thorium plutonium bromide ThPuBr6 (R-3, rhombohedral)
functional: r2SCAN+U
formation energy: -1.93 eV per atom

intermetallic GdYPt2Ga4 (Amm2, orthorhombic)
functional: r²SCAN
formation energy: -0.99 eV per atom